Computed values

At the DFT (PBEsol) level, Sr2SnTiO6 (space group P4/mmm) shows a theoretical band gap E<sub>g</sub> of 1.93 eV.
According to rev-vdW-DF2, GaInNSb (space group R3m) has a theoretical band gap E<sub>g</sub> of 0.00 eV.
At the DFT (r2SCAN) level, HfNb<sub>2</sub>CN<sub>2</sub> (space group P3m1) (+4.5% shear strain between [1-100] and [0001]) shows a theoretical band gap E<sub>g</sub> of 0.00 eV.
At the SCAN level, In<sub>5</sub>GaAs<sub>6</sub> (space group P-4m2) (at 0.5 GPa) shows a theoretical band gap E<sub>g</sub> of 0.00 eV.
According to hybrid DFT (HSE06), cubic barium stannate has a theoretical band gap E<sub>g</sub> of 2.46 eV. Measurements on it find a band gap of 3.0 eV (cubic perovskite, indirect, approximate).
At the DFT (PBE) level, Sb<sub>2</sub>FeGaO<sub>6</sub> (space group R3) (-1.5% biaxial strain in the (0001) plane) (remark: doubtful) shows a theoretical band gap E<sub>g</sub> of 0.76 eV.
At the HSE06@PBE level, Mg<sub>6</sub>S<sub>3</sub>SeTe<sub>2</sub> (space group Pmm2) shows a theoretical band gap E<sub>g</sub> of 2.70 eV.
According to HSE06@PBE, GaAl2BN4 (space group Amm2) has a theoretical band gap E<sub>g</sub> of 2.96 eV.
At the HSE06@PBE level, ordered Ga<sub>0.2</sub>Al<sub>0.8</sub>P (space group I-4) shows a theoretical band gap E<sub>g</sub> of 2.36 eV.
At the HSE06@PBE level, double perovskite Cs2NaBiI6 (biaxial ε∥ = +1.5%, (111) plane) shows a theoretical band gap E<sub>g</sub> of 2.93 eV.
At the DFT (PBE) level, wurtzite AlN (space group P63mc) (+1.5% biaxial strain in the (0001) plane, other dimensions held) shows a theoretical band gap E<sub>g</sub> of 3.73 eV. As measured, unstrained AlN (wurtzite, P63mc) has a band gap of 6.2 eV (300 K, direct).
According to DFT (r2SCAN), YAlPAs (space group R3m) has a theoretical band gap E<sub>g</sub> of 1.57 eV.